Simulation summary

1. reaction RhCp(CO)2* → RhCp(CO)* + CO* on Rh(111) precovered with 12.7 H per nm², 1.57 nm² of surface per periodic cell: r2SCAN+rVV10//rev-vdW-DF2 (remark: the same calculation in rev-vdW-DF2 missed its lab check on clean surfaces' barriers; the slab's lower magnetic state isn't used) transition-state energy relative to the adsorbed reactant 0.11 eV, transition-state energy relative to the gas-phase reactant -2.93 eV, TS energy shift, covered minus clean surface, gas-referenced 0.67 eV
2. Cl at the Σ9 (114)[1-10] symmetric tilt grain boundary in bcc Mo, one solute atom per 0.84 nm²: RPBE (remark: only its sign in r2SCAN was checked against measurements) free-surface minus interface segregation energy per solute atom (Rice-Wang, negative = embrittling), with the most stable site on either fracture surface -4.05 eV
3. cubic boron arsenide, point defect Li_i, q = +1: HSE06 hybrid DFT separation between the lithium atom and each of its 4 nearest boron atoms 2.11 Å, k_stretch(Li–B) for the 4 nearest B atoms 3.1 eV/Å², separation between the lithium atom and each of its 6 nearest arsenic atoms 2.44 Å, k_stretch(Li–As) for the 6 nearest As atoms 2.8 eV/Å²
4. α-cristobalite SiO2(101) with 4.9 single silanols per nm², reaction O-H* + MoO2Cl2 → O-MoO2Cl* + HCl at a full inhibitor layer of (dimethylamino)trimethylsilane (bound by SiMe3(NMe2) + H* → SiC3H9* + C2H7N; 2.5 per nm²), 1.63 nm² cell: optB88-vdW//r2SCAN+rVV10 (remark: not checked against measurements) ΔE‡ relative to the separated reactants 0.55 eV, ΔE‡ (from the adsorbed state) 1.03 eV, reaction energy with the products still adsorbed, referenced to the separated reactants 0.03 eV, overall energy change of reaction from isolated reactants to isolated products 0.02 eV
5. bare Cu(111) surface, reaction RuCp2 → C10H9Ru* + H* (by C-H scission; RuCp2 = bis(cyclopentadienyl)ruthenium), cell footprint 0.88 nm²: r2SCAN+rVV10 q_B(reacting Cu, TS) from Bader charge analysis 0.15 e, q_B(reacting C, TS) from Bader charge analysis -0.22 e, q_B(reacting H, TS) from Bader charge analysis -0.01 e
6. amorphous In-Ga mixed oxide with a molar In-to-Ga ratio of 1:1, In atom (bonded to 6 O at 2.05 to 2.25 Å), no defects, quench #1: LAK on r2SCAN geometries (remark: such values missed their lab check, which had only other elements; a learned potential made the glass) ¹¹⁵In quadrupolar coupling constant C_Q -248 MHz
7. the gas-phase dissociative ionization e⁻ + tfac → CH3C(O)CHCCF3 + O⁺ + 2 e⁻, parent molecule: the neutral radical of the trifluoroacetylacetonato ligand: ωB97M-V//ωB97X-D3(BJ) (remark: not checked against measurements) thermodynamic energy threshold E_thr at 0 K 19.31 eV
8. SiGe (F-43m) with P replacing 0.926% of the Ge atoms (2.2×10²⁰ cm⁻³), ordered alloy, periodically repeated neutral dopants, lattice constants fixed at the undoped r2SCAN values, no SOC: TASK on r2SCAN geometries (remark: the same calculation in HSE06 missed its lab check) optical mass for the same number of electrons added to the frozen bands of the undoped host 0.306 m₀, unscreened plasmon energy of the undoped host at matched electron density in the rigid-band approximation (RBA) 0.988 eV
9. reaction GeCl3(NSi2H6)(g) + e⁻ → GeCl3⁺(g) + NSi2H6(g) + 2e⁻: B2GP-PLYP-D3(BJ)//ωB97X-D3(BJ) (remark: not checked against measurements) thermodynamic energy threshold E_thr at 0 K 12.45 eV
10. gas-phase reaction of AlCl3 with CH3CH(CH3)OH to form Al(CH3CH(CH3)O)Cl2 by proton transfer and HCl elimination: collision-limit rate theory on ωB97M-V//ωB97X-D3(BJ) (remark: this method missed its lab check on rates; no saddle was found, and the real rate may be far lower; the pair may be trapped as a complex) common logarithm of an upper bound on the high-pressure-limit reaction probability per collision at 100 °C -2.9, common logarithm of an upper bound on the high-pressure-limit reaction probability per collision at 200 °C -2.6, common logarithm of an upper bound on the high-pressure-limit reaction probability per collision at 300 °C -2.5, common logarithm of an upper bound on the high-pressure-limit reaction probability per collision at 400 °C -2.4
11. wurtzite Zn0.67Mg0.33O:Y with 8.33% cation-site substitution and 4.17% of cation sites vacant for charge compensation, fully relaxed, one Zn26Mg16Y4O48 SQS, uniform switching through the layered hexagonal (P6_3/mmc) structure: DFT-LDA (remark: the same calculation in r2SCAN+rVV10 missed its lab check; includes an atom's hop to another site; real films switch at far lower fields) intrinsic coercive field for forward switching, from the steepest slope of the energy path 9.9 MV/cm, E_c,int from the path's maximum slope, backward direction 8.8 MV/cm
12. anatase TiO2 in I41/amd, interstitial N: r2SCAN meta-GGA (remark: the spin is unsure; a lower state may be missing; this charge state isn't settled) N local moment for q = +2 (PAW sphere) 0.52 μ_B